DFT results

Formula & Space group & Method & Bulk modulus [GPa] \\
\hline
LaAsO & Cmcm, #63 & r²SCAN & 74 \\